Calculated properties

Task: estimate the TPSSh result for cubic ZnS (+4.5% [110]/[001] shear strain).
Answer: computed band gap 2.92 eV
As measured, unstrained ZnS (cubic, F-43m) has a band gap of 3.68 eV (298 K).

Q: What does r2SCAN give for MgHf₂C in R3̄m, rhombohedral?
A: The density of states within about 0.2 eV of the Fermi level is 0.444 states/eV per atom, the mean Fermi velocity is 3.964 10⁵ m/s, the Drude plasma energy (mean over directions) is 3.620 eV, the Drude plasma energy (along c) is 2.660 eV, the resistivity times mean free path, ρλ (mean over directions) is 17.31 10⁻¹⁶ Ω m² and the resistivity times mean free path, ρλ (in the basal plane) is 14.30 10⁻¹⁶ Ω m².

Q: What does HSE06 give for Rb₃BAs₂ in C2/c, monoclinic (at a pressure of 1.5 GPa)?
A: The computed smallest direct gap is 2.416 eV.

Q: What does r2SCAN give for Ru2Rh4In5Ga in I4mm (+3% uniaxial strain along [110])?
A: The lattice constant a is 4.534 Å, the lattice constant c is 18.80 Å, the density is 10.82 g/cm³, the mean distance to the nearest neighbour is 2.726 Å, the shortest distance from Ga to its first shell of neighbours is 2.659 Å and the longest distance from Ga to its first shell of neighbours is 3.273 Å.

Q: What does PBEsol give for YRu₂Ga₂C in P4/mmm, tetragonal?
A: The lowest optical phonon at the zone centre (negative if imaginary) is 103.0 cm⁻¹.

Task: estimate the PBEsol result for PtGe₂ in Pnnm, orthorhombic.
Answer: lowest optical phonon at the zone centre (negative if imaginary) 73.05 cm⁻¹

Task: estimate the HSEsol result for Y2Ir6B in Fm-3m.
Answer: computed band gap 0.00 eV

Q: What does r2SCAN give for Sr₄Sc₄In₃Ga in I4mm, tetragonal (+2% [110] uniaxial strain)?
A: The energy relative to the unstrained cell is 2.410 meV/atom and the uniaxial stress, positive in tension is 1.264 GPa.